Simulation summary

* C<sub>4</sub>H<sub>10</sub>Cl<sub>2</sub>NOP in P2<sub>1</sub>/c: r²SCAN+rVV10 n-type DOS effective mass 15 mₑ, effective density of states for electrons at T = 300 K 1.4e+21 per cm³, energy distance from the lowest conduction band to the next 0.00 eV, effective mass of a hole (m*<sub>h</sub>) 4.4 mₑ, m*<sub>DOS</sub>,h 4.3 mₑ, effective density of states at the valence band edge at 300 K 2.3e+20 per cm³
* Cs3MgH5 in I4/mcm: r2SCAN n-type DOS effective mass 1.9 mₑ, effective density of states for electrons at T = 300 K 6.5e+19 per cm³, energy distance from the lowest conduction band to the next 0.01 eV, effective mass of a hole (m*<sub>h</sub>) 0.92 mₑ, m*<sub>DOS</sub>,h 0.88 mₑ, effective density of states at the valence band edge at 300 K 2.1e+19 per cm³
* GaNiAgF<sub>6</sub> in P-31c: r²SCAN+U n-type DOS effective mass 0.35 mₑ, effective density of states for electrons at T = 300 K 5.2e+18 per cm³, CB1–CB2 separation within the CBM spin channel 1.02 eV, exchange splitting between the conduction band minima of the two spin channels 0.06 eV, effective mass of a hole (m*<sub>h</sub>) 6.3 mₑ, m*<sub>DOS</sub>,h 14 mₑ
* PbLiNaBr<sub>4</sub> in Imma: r²SCAN+rVV10 n-type DOS effective mass 1.3 mₑ, effective density of states for electrons at T = 300 K 3.9e+19 per cm³, energy distance from the lowest conduction band to the next 0.05 eV, effective mass of a hole (m*<sub>h</sub>) 1.2 mₑ, m*<sub>DOS</sub>,h 1.4 mₑ, effective density of states at the valence band edge at 300 K 4.3e+19 per cm³
* beta-CuB4O7: r2SCAN n-type DOS effective mass 9.0 mₑ, effective density of states for electrons at T = 300 K 6.8e+20 per cm³, CB1–CB2 separation within the CBM spin channel 0.07 eV, effective mass of a hole (m*<sub>h</sub>) 8.6 mₑ, m*<sub>DOS</sub>,h 10 mₑ, effective density of states at the valence band edge at 300 K 8.4e+20 per cm³
* Cu<sub>2</sub>BiYO<sub>2</sub>S<sub>2</sub> in P4mm: r2SCAN n-type DOS effective mass 0.32 mₑ, effective density of states for electrons at T = 300 K 4.6e+18 per cm³, energy distance from the lowest conduction band to the next 1.16 eV, effective mass of a hole (m*<sub>h</sub>) 2.4 mₑ, m*<sub>DOS</sub>,h 5.5 mₑ, effective density of states at the valence band edge at 300 K 3.3e+20 per cm³
* CaAgCrCl6 in P-31c: r²SCAN+U n-type DOS effective mass 3.3 mₑ, effective density of states for electrons at T = 300 K 1.5e+20 per cm³, CB1–CB2 separation within the CBM spin channel 0.03 eV, exchange splitting between the conduction band minima of the two spin channels 1.32 eV, effective mass of a hole (m*<sub>h</sub>) 2.3 mₑ, m*<sub>DOS</sub>,h 7.0 mₑ
* C<sub>8</sub>H<sub>8</sub>N<sub>6</sub>NiS<sub>2</sub> in P2<sub>1</sub>/c: r²SCAN+rVV10 n-type DOS effective mass 11 mₑ, effective density of states for electrons at T = 300 K 9.3e+20 per cm³, CB1–CB2 separation within the CBM spin channel 0.00 eV, exchange splitting between the conduction band minima of the two spin channels 2.07 eV, effective mass of a hole (m*<sub>h</sub>) 4.9 mₑ, m*<sub>DOS</sub>,h 5.0 mₑ
* ordered LiSn<sub>0.5</sub>Ge<sub>0.5</sub>Cl<sub>3</sub> in R3: r²SCAN+rVV10 n-type DOS effective mass 3.4 mₑ, effective density of states for electrons at T = 300 K 1.6e+20 per cm³, energy distance from the lowest conduction band to the next 0.43 eV, effective mass of a hole (m*<sub>h</sub>) 8.5 mₑ, m*<sub>DOS</sub>,h 13 mₑ, effective density of states at the valence band edge at 300 K 1.1e+21 per cm³
* AmFeSr<sub>2</sub>O<sub>6</sub> in Fm-3m: r²SCAN+U n-type DOS effective mass 2.4 mₑ, effective density of states for electrons at T = 300 K 9.6e+19 per cm³, CB1–CB2 separation within the CBM spin channel 0.94 eV, exchange splitting between the conduction band minima of the two spin channels 1.12 eV, effective mass of a hole (m*<sub>h</sub>) 2.2 mₑ, m*<sub>DOS</sub>,h 3.4 mₑ
* RhRb<sub>2</sub>Cl<sub>2</sub>F<sub>4</sub> in I4/mmm: r2SCAN n-type DOS effective mass 9.1 mₑ, effective density of states for electrons at T = 300 K 6.9e+20 per cm³, CB1–CB2 separation within the CBM spin channel 1.90 eV, exchange splitting between the conduction band minima of the two spin channels 1.47 eV, effective mass of a hole (m*<sub>h</sub>) 3.6 mₑ, m*<sub>DOS</sub>,h 4.0 mₑ
* BaSeO3 in Pnma: r2SCAN n-type DOS effective mass 7.2 mₑ, effective density of states for electrons at T = 300 K 4.8e+20 per cm³, energy distance from the lowest conduction band to the next 0.00 eV, effective mass of a hole (m*<sub>h</sub>) 3.1 mₑ, m*<sub>DOS</sub>,h 4.6 mₑ, effective density of states at the valence band edge at 300 K 2.5e+20 per cm³
* K<sub>4</sub>H<sub>2</sub>S in I4<sub>1</sub>/amd: r²SCAN+rVV10 n-type DOS effective mass 5.2 mₑ, effective density of states for electrons at T = 300 K 3e+20 per cm³, energy distance from the lowest conduction band to the next 0.03 eV, effective mass of a hole (m*<sub>h</sub>) 26 mₑ, m*<sub>DOS</sub>,h 37 mₑ, effective density of states at the valence band edge at 300 K 5.7e+21 per cm³
* C<sub>5</sub>H<sub>7</sub>Cl<sub>3</sub>N<sub>2</sub>O in P2<sub>1</sub>/c: r²SCAN+rVV10 n-type DOS effective mass 5.8 mₑ, effective density of states for electrons at T = 300 K 3.5e+20 per cm³, energy distance from the lowest conduction band to the next 0.00 eV, effective mass of a hole (m*<sub>h</sub>) 3.5 mₑ, m*<sub>DOS</sub>,h 4.9 mₑ, effective density of states at the valence band edge at 300 K 2.8e+20 per cm³
* PBr<sub>7</sub> in Pnma: r²SCAN+rVV10 n-type DOS effective mass 1.5 mₑ, effective density of states for electrons at T = 300 K 4.8e+19 per cm³, energy distance from the lowest conduction band to the next 0.08 eV, effective mass of a hole (m*<sub>h</sub>) 7.5 mₑ, m*<sub>DOS</sub>,h 8.3 mₑ, effective density of states at the valence band edge at 300 K 6e+20 per cm³
* C<sub>2</sub>H<sub>6</sub>N<sub>8</sub>O<sub>3</sub> in P-1: r²SCAN+rVV10 n-type DOS effective mass 6.5 mₑ, effective density of states for electrons at T = 300 K 4.1e+20 per cm³, energy distance from the lowest conduction band to the next 0.09 eV, effective mass of a hole (m*<sub>h</sub>) 4.9 mₑ, m*<sub>DOS</sub>,h 6.5 mₑ, effective density of states at the valence band edge at 300 K 4.2e+20 per cm³
* CrCdLi<sub>2</sub>Cl<sub>6</sub> in P1: r²SCAN+U n-type DOS effective mass 9.9 mₑ, effective density of states for electrons at T = 300 K 7.8e+20 per cm³, CB1–CB2 separation within the CBM spin channel 1.20 eV, effective mass of a hole (m*<sub>h</sub>) 16 mₑ, m*<sub>DOS</sub>,h 12 mₑ, effective density of states at the valence band edge at 300 K 1e+21 per cm³
* Li3MnNbO6 in C2: r²SCAN+U n-type DOS effective mass 3.6 mₑ, effective density of states for electrons at T = 300 K 1.7e+20 per cm³, CB1–CB2 separation within the CBM spin channel 0.15 eV, exchange splitting between the conduction band minima of the two spin channels 0.84 eV, effective mass of a hole (m*<sub>h</sub>) 3.3 mₑ, m*<sub>DOS</sub>,h 3.3 mₑ
* InCd<sub>2</sub>TlF<sub>8</sub> in P2/m: r2SCAN n-type DOS effective mass 0.77 mₑ, effective density of states for electrons at T = 300 K 1.7e+19 per cm³, energy distance from the lowest conduction band to the next 2.02 eV, effective mass of a hole (m*<sub>h</sub>) 1.6 mₑ, m*<sub>DOS</sub>,h 2.3 mₑ, effective density of states at the valence band edge at 300 K 8.7e+19 per cm³
* SnMgCs<sub>2</sub>S<sub>4</sub> in I-4: r²SCAN+rVV10 n-type DOS effective mass 0.53 mₑ, effective density of states for electrons at T = 300 K 9.6e+18 per cm³, energy distance from the lowest conduction band to the next 1.21 eV, effective mass of a hole (m*<sub>h</sub>) 3.0 mₑ, m*<sub>DOS</sub>,h 5.2 mₑ, effective density of states at the valence band edge at 300 K 3e+20 per cm³
* CCuNa2O7P in P21/m: r2SCAN n-type DOS effective mass 9.5 mₑ, effective density of states for electrons at T = 300 K 7.3e+20 per cm³, CB1–CB2 separation within the CBM spin channel 0.02 eV, effective mass of a hole (m*<sub>h</sub>) 11 mₑ, m*<sub>DOS</sub>,h 15 mₑ, effective density of states at the valence band edge at 300 K 1.5e+21 per cm³
* Na<sub>2</sub>LiN<sub>3</sub>H<sub>6</sub> in P4<sub>2</sub>/m: r2SCAN n-type DOS effective mass 0.47 mₑ, effective density of states for electrons at T = 300 K 8.2e+18 per cm³, energy distance from the lowest conduction band to the next 1.28 eV, effective mass of a hole (m*<sub>h</sub>) 8.9 mₑ, m*<sub>DOS</sub>,h 9.9 mₑ, effective density of states at the valence band edge at 300 K 7.8e+20 per cm³
* C11H11N3O2 in Cc: r²SCAN+rVV10 n-type DOS effective mass 6.6 mₑ, effective density of states for electrons at T = 300 K 4.2e+20 per cm³, energy distance from the lowest conduction band to the next 0.03 eV, effective mass of a hole (m*<sub>h</sub>) 19 mₑ, m*<sub>DOS</sub>,h 9.8 mₑ, effective density of states at the valence band edge at 300 K 7.7e+20 per cm³
* GaNH<sub>2</sub> in P3m1: r²SCAN+rVV10 n-type DOS effective mass 0.31 mₑ, effective density of states for electrons at T = 300 K 4.3e+18 per cm³, energy distance from the lowest conduction band to the next 4.85 eV, effective mass of a hole (m*<sub>h</sub>) 1.2 mₑ, m*<sub>DOS</sub>,h 5.1 mₑ, effective density of states at the valence band edge at 300 K 2.9e+20 per cm³
* OsCaNa<sub>2</sub>O<sub>6</sub> in P2<sub>1</sub>/c: r2SCAN n-type DOS effective mass 1.0 mₑ, effective density of states for electrons at T = 300 K 2.6e+19 per cm³, energy distance from the lowest conduction band to the next 0.00 eV, effective mass of a hole (m*<sub>h</sub>) 12 mₑ, m*<sub>DOS</sub>,h 19 mₑ, effective density of states at the valence band edge at 300 K 2.1e+21 per cm³
* Rb3Ca2PaSe6 in C2/m: r²SCAN+rVV10 n-type DOS effective mass 24 mₑ, effective density of states for electrons at T = 300 K 2.9e+21 per cm³, energy distance from the lowest conduction band to the next 0.16 eV, effective mass of a hole (m*<sub>h</sub>) 3.8 mₑ, m*<sub>DOS</sub>,h 7.1 mₑ, effective density of states at the valence band edge at 300 K 4.7e+20 per cm³
* C<sub>8</sub>H<sub>8</sub>Cl<sub>4</sub>N<sub>4</sub>Zn in Cmcm: r²SCAN+rVV10 n-type DOS effective mass 8.1 mₑ, effective density of states for electrons at T = 300 K 5.8e+20 per cm³, energy distance from the lowest conduction band to the next 0.11 eV, effective mass of a hole (m*<sub>h</sub>) 2.7 mₑ, m*<sub>DOS</sub>,h 3.3 mₑ, effective density of states at the valence band edge at 300 K 1.5e+20 per cm³
* Rh<sub>2</sub>CaO<sub>6</sub> in P-31m: r2SCAN n-type DOS effective mass 6.6 mₑ, effective density of states for electrons at T = 300 K 4.3e+20 per cm³, CB1–CB2 separation within the CBM spin channel 0.00 eV, effective mass of a hole (m*<sub>h</sub>) 2.2 mₑ, m*<sub>DOS</sub>,h 4.7 mₑ, effective density of states at the valence band edge at 300 K 2.6e+20 per cm³
* MoTl<sub>2</sub>CsCl<sub>8</sub> in P2/m: r²SCAN+U+rVV10 n-type DOS effective mass 3.2 mₑ, effective density of states for electrons at T = 300 K 1.5e+20 per cm³, CB1–CB2 separation within the CBM spin channel 0.25 eV, effective mass of a hole (m*<sub>h</sub>) 1.6 mₑ, m*<sub>DOS</sub>,h 2.9 mₑ, effective density of states at the valence band edge at 300 K 1.2e+20 per cm³
* BaCoHo2O5 in Pnma: r²SCAN+U n-type DOS effective mass 4.9 mₑ, effective density of states for electrons at T = 300 K 2.7e+20 per cm³, CB1–CB2 separation within the CBM spin channel 0.00 eV, effective mass of a hole (m*<sub>h</sub>) 40 mₑ, m*<sub>DOS</sub>,h 20 mₑ, effective density of states at the valence band edge at 300 K 2.2e+21 per cm³
* Cu<sub>2</sub>Pr<sub>2</sub>O<sub>2</sub>TeSe in P4mm: r2SCAN n-type DOS effective mass 0.40 mₑ, effective density of states for electrons at T = 300 K 6.4e+18 per cm³, energy distance from the lowest conduction band to the next 0.37 eV, effective mass of a hole (m*<sub>h</sub>) 0.70 mₑ, m*<sub>DOS</sub>,h 2.2 mₑ, effective density of states at the valence band edge at 300 K 8.4e+19 per cm³
* ErPm<sub>2</sub>Rb<sub>3</sub>S<sub>6</sub> in C2/m: r²SCAN+rVV10 n-type DOS effective mass 1.3 mₑ, effective density of states for electrons at T = 300 K 3.9e+19 per cm³, energy distance from the lowest conduction band to the next 0.38 eV, effective mass of a hole (m*<sub>h</sub>) 0.90 mₑ, m*<sub>DOS</sub>,h 1.8 mₑ, effective density of states at the valence band edge at 300 K 5.9e+19 per cm³